DFT results

| compound | space group | theory | remark | ΔH_mix relative to RbCl2 (I4/mmm) and RbI2 (I4/mmm) [meV/atom] |
|---|---|---|---|---|
| orthorhombic RbICl | #63 | r2SCAN-L | doubtful: it includes the strain energy of another functional's geometry | -15.29 |
| orthorhombic Rb4I7Cl | #38 | HSE | doubtful: the cell and its end members may not have kept one structure | 13.21 |